With HSE06, we obtain for 3R-copper scandium oxide (temperature: 300) a lattice thermal conductivity in its best direction at 300 K by the Boltzmann equation in HSE06 of 45.74 W/(m K), a mean lattice thermal conductivity with one isotope of each element at 300 K by the Boltzmann equation in HSE06 of 32.52 W/(m K), a share of the heat-carrying phonons' scattering that is by four-phonon collisions at 300 K by the Boltzmann equation in HSE06 of 11.3 %, a free path beyond which half of the heat is carried at 300 K by the Boltzmann equation in HSE06 of 112.3 nm, a lattice thermal conductivity along a at 300 K by the Boltzmann equation in HSE06 of 24.70 W/(m K) and a lattice thermal conductivity along b at 300 K by the Boltzmann equation in HSE06 of 24.70 W/(m K).
With r2SCAN, we obtain for monoclinic cesium potassium iron telluride CsK2Fe8Te8 (Cm) a bulk modulus of 25 GPa.